Computed values

| formula | symmetry | case | functional | nearest-neighbour Sn–Ga distance, charge state 0 [Å] | magnitude of the Sn displacement from its lattice site for defect charge 0 [Å] |
|---|---|---|---|---|---|
| Ga7AlAs8 | F-43m | Sn on As's site, an ordered alloy, on the 16e site with 4 Ga neighbours at a mean 2.46 Å | HSE | 2.55 | 0.04 |